crystal & case & theory & remark & result \\
\hline
clean, distorted cubic TaN(100) surface & C atom (bonded to H and 2 C; C-C 1.37 to 1.46 Å) of intact adsorbed Pt(MeCp)Me3, coverage 0.65 per nm² & r²SCAN on r²SCAN+rVV10 geometries & the thin slab distorts; the surface is metastable, as it has a lower form; partly dissociated, with a bond stretched by over 18% & atoms-in-molecules (AIM) charge on C in the ground state -0.03 e; Q$_{Bader}$ of C (final state, incl. core-hole charge) -1.25 e; ΔN$_{Bader}$ of the adsorbate (core-hole state minus ground state, overestimates charge transfer) 0.62 \\
α-cristobalite SiO2(101) with 4.9 single silanols per nm² & C atom (in CHMnO2; bonded to H and 2 O) of the adsorbed product of the step O-Mn(EtCp)* + HCOOH → O-Mn(O2CH)* + EtCpH (earlier: Mn(EtCp)2 binds at O-H and loses EtCp as EtCpH), coverage 0.61 per nm² & r²SCAN on r²SCAN+rVV10 geometries & the product may have lower forms & atoms-in-molecules (AIM) charge on C in the ground state 1.67 e \\
bare NiSi(010), in the setting Pnma, whose b is the shortest axis & C atom (bonded to 3 H and C; one of 6 alike) of intact adsorbed SiH2(NHtBu)2, coverage 0.44 per nm² & r²SCAN on r²SCAN+rVV10 geometries & the thin slab distorts; the surface is metastable, as it has a lower form & atoms-in-molecules (AIM) charge on C in the ground state 0.10 e; peak-to-peak variation of the initial-state carbon 1s shift among like atoms 0.63 eV \\
bare Ru(0001) & C atom (bonded to H, 2 C and Co; C-C 1.42 to 1.43 Å, C-Co 2.09 Å; one of 5 alike) of intact adsorbed CoCp2, coverage 0.99 per nm² & r²SCAN on r²SCAN+rVV10 geometries & may be in another magnetic state & atoms-in-molecules (AIM) charge on C in the ground state -0.12 e; peak-to-peak variation of the initial-state carbon 1s shift among like atoms 0.05 eV \\
bare Ge(100) in the p(2×2) buckled-dimer reconstruction & C atom (bonded to 3 H and N; one of 8 alike) of intact adsorbed Hf(NMe2)4, coverage 0.78 per nm² & r²SCAN on r²SCAN+rVV10 geometries & - & atoms-in-molecules (AIM) charge on C in the ground state 0.37 e; Q$_{Bader}$ of C (final state, incl. core-hole charge) -0.77 e; ΔN$_{Bader}$ of the adsorbate (core-hole state minus ground state, overestimates charge transfer) 0.27; peak-to-peak variation of the initial-state carbon 1s shift among like atoms 0.25 eV \\
am-InGaZnO$_{4}$ with a surface OH concentration of 6.9 per nm² & C atom (in C2H7OSn; bonded to 3 H and Sn; one of 2 alike) of the adsorbed product of the step O-SnMe3* + H2O → O-SnMe2(OH)* + CH4 (earlier: SnMe4 binds at O-H and loses Me as CH4), coverage 0.86 per nm² & r²SCAN on r²SCAN+rVV10 geometries & one small patch, and a learned potential made the glass; the surface is metastable, as it has a lower form; the product may have lower forms & atoms-in-molecules (AIM) charge on C in the ground state -0.47 e; Q$_{Bader}$ of C (final state, incl. core-hole charge) -1.23 e; ΔN$_{Bader}$ of the adsorbate (core-hole state minus ground state, overestimates charge transfer) 0.14 \\
monoclinic HfO$_{2}$($\bar{1}$11) fluorinated to 18.3 F atoms/nm² & C atom (bonded to 3 H and Al; one of 2 alike) of intact adsorbed AlMe2(OiPr), coverage 0.76 per nm² & r²SCAN on r²SCAN+rVV10 geometries & the surface is metastable, as it has a lower form; a bond of the surface opens & atoms-in-molecules (AIM) charge on C in the ground state -0.74 e; Q$_{Bader}$ of C (final state, incl. core-hole charge) -1.39 e; ΔN$_{Bader}$ of the adsorbate (core-hole state minus ground state, overestimates charge transfer) 0.08; peak-to-peak variation of the initial-state carbon 1s shift among like atoms 0.18 eV \\
4H-SiC & germanium–titanium defect pair ($\mathrm{Ge_{Si}}$–$\mathrm{Ti_{Si}}$), 4H polytype, charge 0, on the Si site with 4 C at 1.89 to 1.90 Å and the Si site with 4 C at 1.88 to 1.89 Å, atom: C with 2 Si at 1.86 Å, 1 Ge at 1.95 Å and 1 Ti at 2.01 Å, 2.0 Å from the defect & r2SCAN & - & QTAIM atomic charge of C in the ground state -2.23 e; Bader charge difference Δq of C (defective minus pristine crystal) 0.54 e \\
clean (0001) surface of hexagonal La$_{2}$O$_{3}$ & C atom (bonded to O and 2 C) of intact adsorbed hexafluoroacetylacetone (enol), coverage 0.83 per nm² & r²SCAN on r²SCAN+rVV10 geometries & a little less sure, as it converged slowly & Q$_{Bader}$ of C (final state, incl. core-hole charge) -0.40 e; ΔN$_{Bader}$ of the adsorbate (core-hole state minus ground state, overestimates charge transfer) 0.22 \\
AlN(10-10), with one NH2 on each top Al and one H on each top N & C atom (in C9H17N2Zr; bonded to 3 H and N; one of 4 alike) of the adsorbed product of the step N-H* + ZrCp(NMe2)3 → N-Zr(C5H5)(NMe2)2* + HNMe2, coverage 1.08 per nm² & r²SCAN on r²SCAN+rVV10 geometries & the product may have lower forms & atoms-in-molecules (AIM) charge on C in the ground state 0.43 e; Q$_{Bader}$ of C (final state, incl. core-hole charge) -0.73 e; ΔN$_{Bader}$ of the adsorbate (core-hole state minus ground state, overestimates charge transfer) 0.14; peak-to-peak variation of the initial-state carbon 1s shift among like atoms 0.32 eV \\
TiN(111) with a complete NH monolayer at the would-be N positions & C atom (in C7H13N2Ti; bonded to 3 H and N; one of 2 alike) of the adsorbed product of the step N-Ti(C5H5)(NMe2)2* + NH3 → N-Ti(C5H5)(NH2)(NMe2)* + HNMe2 (earlier: TiCp(NMe2)3 binds at N-H and loses NMe2 as HNMe2), coverage 1.08 per nm² & r²SCAN on r²SCAN+rVV10 geometries & an idealized termination; the product may have lower forms & atoms-in-molecules (AIM) charge on C in the ground state 0.36 e; peak-to-peak variation of the initial-state carbon 1s shift among like atoms 0.11 eV \\
bare zinc-blende ZnS(110) & C atom (bonded to 3 H and Si; one of 3 alike) of intact adsorbed SiMe3Cl, coverage 0.82 per nm² & r²SCAN on r²SCAN+rVV10 geometries & - & atoms-in-molecules (AIM) charge on C in the ground state -0.71 e; Q$_{Bader}$ of C (final state, incl. core-hole charge) -1.40 e; ΔN$_{Bader}$ of the adsorbate (core-hole state minus ground state, overestimates charge transfer) 0.09; peak-to-peak variation of the initial-state carbon 1s shift among like atoms 0.10 eV \\
hydroxyl-covered wurtzite-type ZnO(0001) bearing 5.6 bridge-bonded OH groups per square nanometer & C atom (in C2H5OZn; bonded to 2 H, O and C) of the adsorbed product of the step O-ZnEt* + N2O → O-Zn(OEt)* + N2 (earlier: ZnEt2 binds at O-H and loses Et as C2H6), coverage 0.92 per nm² & r²SCAN on r²SCAN+rVV10 geometries & the slab has an unscreened polarization field; the product may have lower forms & atoms-in-molecules (AIM) charge on C in the ground state 0.63 e; Q$_{Bader}$ of C (final state, incl. core-hole charge) -0.49 e; ΔN$_{Bader}$ of the adsorbate (core-hole state minus ground state, overestimates charge transfer) 0.16 \\
bare Cu$_{2}$O(111) surface & C atom (bonded to H and 2 O) of intact adsorbed HCOOH, coverage 0.81 per nm² & r²SCAN on r²SCAN+rVV10 geometries & another termination may be more stable; the surface is metastable, as it has a lower form; partly dissociated, with a bond stretched by over 18%; includes a rearrangement of the slab & atoms-in-molecules (AIM) charge on C in the ground state 1.65 e \\
clean diamond(100)-(2×1) surface with symmetric dimers & surface C atom (bonded to 3 C, and to S of the adsorbate; 0.1 Å above the adsorbate-free surface's top heavy atom) beside reacted EtSH (split into C2H5S (on C) and H (on C)), coverage 0.99 per nm² & r²SCAN on r²SCAN+rVV10 geometries & other products may be lower & atoms-in-molecules (AIM) charge on C in the ground state -0.07 e; Q$_{Bader}$ of C (final state, incl. core-hole charge) -0.94 e \\
bare TiSi$_{2}$ (001) substrate (C54 phase) & C atom (bonded to N and 3 C; one of 2 alike) of intact adsorbed SiH2(NHtBu)2, coverage 0.64 per nm² & r²SCAN on r²SCAN+rVV10 geometries & the thin slab distorts; the surface is metastable, as it has a lower form; at best metastable, as a reacted form is lower & atoms-in-molecules (AIM) charge on C in the ground state 0.46 e; peak-to-peak variation of the initial-state carbon 1s shift among like atoms 0.33 eV \\